First-principles data

[rev-vdW-DF2 on r2SCAN+rVV10 geometries] amorphous hydrogenated silicon-rich nitride (SiN:H) with 13 atomic percent hydrogen (simulation cell Si52N56H16), reaction Si-Si + HF → Si-F + H-Si of one molecule with one Si-Si bond, representative site, bond length 2.33 Å, first shell of attacked Si: 3 N + 1 Si, first shell of leaving Si: 2 N + 2 Si at 102°, 111°, 134° to the bond (remark: not checked against measurements; the glass is a bond-switching model): energy of the molecule beside the bond before it reacts (relative to the free gas and the empty glass) = -0.44 eV
[PBE0-D3(BJ) on r2SCAN+rVV10 geometries] amorphous Hf2Si2O5N2, reaction Hf-O + H2O → Hf-OH + H-O of one molecule with one Hf-O bond, at one 2.02 Å bond picked for a low transition state, with the attacked Hf bonded to 3 O and 2 N, and the leaving O to 3 Hf at angles of 122° and 133° to the bond (remark: not checked against measurements; a learned potential made the glass; other bonds change too; the search is unsure in glasses with a metal): energy of the molecule beside the bond before it reacts (relative to the free gas and the empty glass) = -1.67 eV
[r2SCAN+rVV10] hydrogenated amorphous SiCN with 39 atomic percent hydrogen (simulated as Si36N22C28H54), reaction Si-N + HBr → Si-Br + H-N of one molecule with one Si-N bond, at one 1.77 Å bond picked for a low transition state, with the attacked Si bonded to 1 H, 1 N and 2 C, and the leaving N to 1 H and 2 Si at angles of 114° and 121° to the bond (remark: not checked against measurements; the glass is a bond-switching model): energy of the molecule beside the bond before it reacts (relative to the free gas and the empty glass) = -0.43 eV
[r2SCAN+rVV10] non-crystalline Al2O3, reaction Al-O + CH3OH → Al-OCH3 + H-O of one molecule with one Al-O bond, one bond chosen for a low-lying TS, d(Al–O) = 2.08 Å, ∠Al–O–Al = 88° and 125° from this bond, 5 O on the attacked Al, 3 Al on the leaving O (remark: not checked against measurements; a learned potential made the glass; other bonds change too; the search is unsure in glasses with a metal): energy of the molecule beside the bond before it reacts (relative to the free gas and the empty glass) = 1.04 eV
[PBE0-D3(BJ) on r2SCAN+rVV10 geometries] non-crystalline HfSiO4, reaction Si-O + H2O → Si-OH + H-O of one molecule with one Si-O bond, site selected as typical, Si–O distance 1.62 Å, first shell of 4 O for the attacked Si and 2 Si for the leaving O, Si–O–Si = 133° (remark: not checked against measurements; a learned potential made the glass; the search is unsure in glasses with a metal): energy of the molecule beside the bond before it reacts (relative to the free gas and the empty glass) = -0.36 eV
[rev-vdW-DF2 on r2SCAN+rVV10 geometries] non-crystalline SiO2, reaction Si-O + HBr → Si-Br + H-O of one molecule with one Si-O bond, attack at the Si of one SiO4 unit, 1.62 Å bond picked for low final-state energy, leaving O shared by 2 Si with a bridging angle of 143° (remark: not checked against measurements; a learned potential made the glass): energy of the molecule beside the bond before it reacts (relative to the free gas and the empty glass) = -0.25 eV
[r2SCAN+rVV10] non-crystalline GeS2, reaction Ge-S + H2O → Ge-OH + H-S of one molecule with one Ge-S bond, site selected as typical, Ge–S distance 2.26 Å, first shell of 4 S for the attacked Ge and 2 Ge for the leaving S, Ge–S–Ge = 82° (remark: not checked against measurements; a learned potential made the glass): energy of the molecule beside the bond before it reacts (relative to the free gas and the empty glass) = -0.08 eV
[r2SCAN on r2SCAN+rVV10 geometries] amorphous hydrogenated silicon carbide (a-SiC:H) containing 42 at.% hydrogen (Si40C44H60 model), reaction Si-Si + NH3 → Si-NH2 + H-Si of one molecule with one Si-Si bond, at one 2.39 Å bond picked for a low transition state, with the attacked Si bonded to 2 C and 2 Si, and the leaving Si to 1 H, 2 C and 1 Si at angles of 98°, 116° and 116° to the bond (remark: not checked against measurements; the glass is a bond-switching model): energy of the molecule beside the bond before it reacts (relative to the free gas and the empty glass) = 0.22 eV